First-principles data

* 2×1-reconstructed Ge(100) with both atoms of each dimer terminated by one H apiece, reaction Ge-H* + PH3 → Ge-PH2* + H2, cell footprint 1.28 nm², gas pressure set to 10 Pa: transition-state theory on HSE06-D3(BJ)//r2SCAN+rVV10 (remark: r2SCAN+rVV10 missed its lab check on sticking probabilities; with estimated vibrations) log10 of the net rate per site in s⁻¹, ignoring competing reactions (150 °C) -20.0, log10 of the net rate per site in s⁻¹, ignoring competing reactions (250 °C) -15.9, log10 of the net rate per site in s⁻¹, ignoring competing reactions (350 °C) -13.1, log10 of the net rate per site in s⁻¹, ignoring competing reactions (450 °C) -11.0
* sinoite (disilicon dinitride oxide), Auᵢ: DD-RSH-CAM distance from the Au atom to its nearest neighbour, N (charge +3) 2.24 Å, distance from the Au atom to its nearest neighbour, N (charge +2) 2.25 Å, distance from the Au atom to its nearest neighbour, O (charge +1) 2.36 Å, distance from the Au atom to its nearest neighbour, O (charge 0) 2.55 Å, distance from the Au atom to its nearest neighbour, Si (charge -1) 2.44 Å
* bixbyite indium oxide, Cr_{In}, charge 0, spin 3/2, on the In site with 6 O at a mean 2.18 Å, about S6 symmetry, nucleus: O with 4 In at 2.13 to 2.22 Å, 4.02 Å from the atom with the most spin, mean of 6 alike: r2SCAN on HSE06 geometries quadrupole coupling eQVzz/h of ¹⁷O 1.47 MHz, net spin on the atom (in its Voronoi cell) 0.000 electrons
* the Si vacancy on Si-terminated C40 TaSi2(10-11), top atoms shifted to the lowest form found in the cut's own cell: r2SCAN (remark: not checked against measurements; its lowest form is 2 × Si vacancy plus Si adatom) effective formation energy (against the bulk, stoichiometric crystal at 300 °C) 0.35 eV